Computed values

When fcc Ag Σ9 (221)[1-10] symmetrical tilt grain boundary with Ni impurity (on an Ag site at a distance of 0.6 Å from the grain boundary plane, 1 solute atom per 0.76 nm² of boundary) is calculated with r2SCAN (remark: this method missed its lab check), the E_seg relative to a substitutional site in bulk Ag (negative if bound) is -0.05 eV.